shorted FeCAP made of (001)-oriented Pca21 Hf0.5Zr0.5O2 and Mo(110) electrodes, 8 cation planes thick, ordered alloy, bcc Mo strained to fit the film, abrupt single-domain model, polarization counted from cubic fluorite, with Zn in place of all the outermost cations and 1 O removed for each outermost cation at its top interface, polarized toward the top interface, planes counted from the interface that the polarization points away from; r2SCAN+rVV10 (remark: not checked against measurements; the film became distorted at an interface); mean cation Bader charge in cation plane 1: 2.45 e; mean cation Bader charge in cation plane 2: 2.67 e; mean cation Bader charge in cation plane 3: 2.68 e; mean cation Bader charge in cation plane 4: 2.68 e; mean cation Bader charge in cation plane 5: 2.68 e; mean cation Bader charge in cation plane 6: 2.67 e
a shorted capacitor of polar (Pca21) HfO2 (111) between Ru(0001) electrodes, 6 cation planes thick, hcp Ru strained to fit the film, abrupt single-domain model, polarization counted from cubic fluorite, with 1/2 N added for each outermost cation at its top interface, polarized toward the top interface, planes counted from the interface that the polarization points away from; r2SCAN+rVV10 (remark: not checked against measurements); mean cation Bader charge in cation plane 1: 2.57 e; mean cation Bader charge in cation plane 2: 2.66 e; mean cation Bader charge in cation plane 3: 2.66 e; mean cation Bader charge in cation plane 4: 2.66 e; mean cation Bader charge in cation plane 5: 2.66 e; mean cation Bader charge in cation plane 6: 2.58 e
a shorted capacitor of wurtzite Al0.75Y0.25N (0001) between W(110) electrodes, 8 cation planes thick, ordered alloy with zigzag chains of the rarer cation, bcc W strained to fit the film, single domain, planes counted from the interface that the polarization points away from; r2SCAN+rVV10 (remark: not checked against measurements; the electrode is strained by up to 5.4%; an interface reacted); mean cation Bader charge in cation plane 1: 2.25 e; mean cation Bader charge in cation plane 2: 2.28 e; mean cation Bader charge in cation plane 3: 2.28 e; mean cation Bader charge in cation plane 4: 2.28 e; mean cation Bader charge in cation plane 5: 2.28 e; mean cation Bader charge in cation plane 6: 2.28 e
short-circuited RuAl(110)/Hf0.5Zr0.5O2(001)/RuAl(110) capacitor with a ferroelectric Pca2_1 film, 8 cation planes thick, ordered alloy, CsCl-type RuAl strained to fit the film, abrupt single-domain model, polarization counted from cubic fluorite, with 1/2 N added for each outermost cation at its top interface, polarized away from the top interface, planes counted from the interface that the polarization points away from; r2SCAN+rVV10 (remark: not checked against measurements); mean cation Bader charge in cation plane 1: 2.58 e; mean cation Bader charge in cation plane 2: 2.67 e; mean cation Bader charge in cation plane 3: 2.67 e; mean cation Bader charge in cation plane 4: 2.67 e; mean cation Bader charge in cation plane 5: 2.67 e; mean cation Bader charge in cation plane 6: 2.67 e